Simulation summary

Fe3Co7 (C2/m) was studied in r2SCAN+rVV10, where its density equals 8.66 g/cm³, its energy above competing phases equals 17 meV/atom, its cohesive energy equals 5.09 eV/atom and its states at Fermi level equals 0.70 per eV per atom.

Within DFT (r2SCAN), a (041)-oriented CaAuIn2 surface (Cmcm) is found to have a surface energy of 0.79 J/m².